DFT results

compound, functional, remark, result
"non-crystalline Si:H (65 at.% Si and 35 at.% H, ρ = 1.953 g/cm³)", r2SCAN+rVV10, a learned potential made the glass; the alloy has partly unmixed; this method failed its lab check; its conductivities tend to be low, 100 K thermal conductivity by the Allen-Feldman (AF) method 0.311 W/m·K; 150 K thermal conductivity by the Allen-Feldman (AF) method 0.394 W/m·K; 200 K thermal conductivity by the Allen-Feldman (AF) method 0.445 W/m·K; 250 K thermal conductivity by the Allen-Feldman (AF) method 0.478 W/m·K; 400 K thermal conductivity by the Allen-Feldman (AF) method 0.524 W/m·K; 500 K thermal conductivity by the Allen-Feldman (AF) method 0.537 W/m·K
"non-crystalline Si–Al–O–N (32.1 at.% Si, 8.5 at.% Al, 23.7 at.% O and 35.6 at.% N)", r2SCAN+rVV10, a learned potential made the glass, average Al Born effective charge Z* 2.84 e; average N Born effective charge Z* -2.30 e; average O Born effective charge Z* -1.94 e; average Si Born effective charge Z* 3.22 e
"non-crystalline Ga–Sn–O (22.2 at.% Ga, 14.8 at.% Sn and 63 at.% O)", r2SCAN+rVV10, a learned potential made the glass, specific heat capacity in the harmonic approximation at 500 K 0.512 J/(g K); specific heat capacity in the harmonic approximation at 600 K 0.530 J/(g K)
amorphous Si50K30Na20 oxide, r2SCAN+rVV10, a learned potential made the glass; this method failed its lab check; its conductivities tend to be low, 100 K thermal conductivity by the Allen-Feldman (AF) method 0.383 W/m·K; 150 K thermal conductivity by the Allen-Feldman (AF) method 0.482 W/m·K; 200 K thermal conductivity by the Allen-Feldman (AF) method 0.544 W/m·K; 250 K thermal conductivity by the Allen-Feldman (AF) method 0.586 W/m·K; 400 K thermal conductivity by the Allen-Feldman (AF) method 0.661 W/m·K; 500 K thermal conductivity by the Allen-Feldman (AF) method 0.689 W/m·K
amorphous Sn73In27 oxide, r2SCAN+rVV10, a learned potential made the glass, mass density ρm 6.750 g/cc; tensile modulus 124.051 GPa; mean coordination of the cations 5.901; average bond length d_avg 2.097 Å; energy of formation -1.759 eV per atom
"non-crystalline Si–B–O (31.1 at.% Si, 2.7 at.% B and 66.2 at.% O)", r2SCAN+rVV10, a learned potential made the glass; the cells have voids; this method failed its lab check; its conductivities tend to be low, thermal conductivity at 300 K from Allen-Feldman theory 0.928 W/m·K; heat diffusivity at 300 K 0.579 mm²/s
"non-crystalline La–Al–Zr–Hf–O (27.2 at.% La, 5.8 at.% Al, 3.9 at.% Zr, 1.9 at.% Hf and 61.2 at.% O)", r2SCAN+rVV10, a learned potential made the glass, specific heat capacity in the harmonic approximation at 500 K 0.408 J/(g K); specific heat capacity in the harmonic approximation at 600 K 0.418 J/(g K)
non-crystalline GeSbSe (atomic ratio Ge:Sb:Se = 16:16:68), r2SCAN with HSE06's shift, a learned potential made the glass, index of refraction at 1550 nm 2.727
"non-crystalline SiC:H (46 at.% Si, 47 at.% C and 7 at.% H, ρ = 2.418 g/cm³)", r2SCAN+rVV10, a learned potential made the glass; the glass is under strong stress, high-frequency dielectric constant ε∞ 7.23; static permittivity εs 11.5
"non-crystalline Si–B–O–N (39.4 at.% Si, 2.1 at.% B, 11.7 at.% O and 46.8 at.% N)", r2SCAN+rVV10, a learned potential made the glass, specific heat capacity in the harmonic approximation at 500 K 0.966 J/(g K); specific heat capacity in the harmonic approximation at 600 K 1.04 J/(g K)
"non-crystalline Si–Y–La–O (18.2 at.% Si, 10.5 at.% Y, 7.6 at.% La and 63.6 at.% O)", r2SCAN+rVV10, a learned potential made the glass, specific heat capacity in the harmonic approximation at 500 K 0.599 J/(g K); specific heat capacity in the harmonic approximation at 600 K 0.627 J/(g K)
non-crystalline SbTeSeS (atomic ratio Sb:Te:Se:S = 39:14:28:19), r2SCAN+rVV10, a learned potential made the glass, static permittivity εs 36.2